Computed values

When Mg4SnTe2Se3 (Cm) is calculated with r2SCAN+rVV10 (remark: doubtful), the harmonic average of the effective mass of holes over crystal directions is 0.974 m0.

When CsRb2Ag3As2 (R-3m, rhombohedral) is calculated with WC (remark: doubtful), the harmonic average of the effective mass of holes over crystal directions is 0.570 m0.

We ran DFT (PBEsol) on wolframite-type gallium tantalate (remark: doubtful) and found that its harmonic average of the effective mass of holes over crystal directions is 2.074 m0.

When Ba2AuP (R-3m, rhombohedral) is calculated with r2SCAN meta-GGA (remark: doubtful), the harmonic average of the effective mass of holes over crystal directions is 1.142 m0.

When ScTaCo2Bi2 (Pmn21, orthorhombic) is calculated with SG4 (remark: doubtful), the harmonic average of the effective mass of holes over crystal directions is 0.694 m0.

We ran r2SCAN meta-GGA on Ti3MnO8 (Cm) (remark: doubtful) and found that its harmonic average of the effective mass of holes over crystal directions is 2.950 m0.

When a nanosheet of InGa5Se5S (Cm, monoclinic) (1-layer) is calculated with DFT-LDA (remark: doubtful), the harmonic average of the effective mass of holes over crystal directions is 2.975 m0.

We ran DFT (PBEsol) on FrKI2 (R-3m) and found that its harmonic average of the effective mass of holes over crystal directions is 1.040 m0, its G_H is 4.96 GPa, its VRH Young's modulus is 12.91 GPa, its elastic stiffness coefficient c11 is 16.52 GPa and its elastic stiffness coefficient c12 is 6.02 GPa.

When Sc2CuAgO4 (C2/m, monoclinic) is calculated with r2SCAN meta-GGA, the harmonic average of the effective mass of holes over crystal directions is 1.368 m0 and the enthalpy of mixing ΔH_mix from the P63/mmc end members ScCuO2 and ScAgO2 is 14.33 meV per atom.

We ran r2SCAN meta-GGA on Mg4MnCd3S4Te4 (Cm, monoclinic) and found that its harmonic average of the effective mass of holes over crystal directions is 0.485 m0, its maximum spin magnetic moment on a single atom is 4.415 μ_B and its enthalpy of mixing ΔH_mix from the Pmc21 end members MgCdSTe and MgMnSTe is -0.879 meV per atom.

When InSbSe3 (Cmc21, orthorhombic) is calculated with r2SCAN+D3(BJ), the harmonic average of the effective mass of holes over crystal directions is 0.440 m0.

We ran DFT (PBEsol) on RbLiH2Br3Cl (P1, triclinic) (remark: doubtful) and found that its harmonic average of the effective mass of holes over crystal directions is 1.284 m0.

We ran r2SCAN meta-GGA on Sn11Si (C2, monoclinic) and found that its harmonic average of the effective mass of holes over crystal directions is 0.128 m0 and its median of the optical transition energies is 1.804 eV.

We ran r2SCAN meta-GGA on TiO2 (P63/mmc) (remark: doubtful) and found that its harmonic average of the effective mass of holes over crystal directions is 1.478 m0. Experimentally, TiO2 (anatase, I41/amd) has a hole mass of 0.8 m_e (298 K).

We ran DFT-LDA on a sheet of CdHgTe2 (P21/c) (1 layer) and found that its harmonic average of the effective mass of holes over crystal directions is 0.601 m0.

We ran DFT (PBEsol) on Bi5As3Se12 (Pm, monoclinic) (remark: doubtful: it relaxed to a cell whose proportions differ from the given one's by over 8%) and found that its harmonic average of the effective mass of holes over crystal directions is 0.794 m0 and its enthalpy of mixing ΔH_mix from the Pnma end members Bi2Se3 and As2Se3 is 29.03 meV per atom.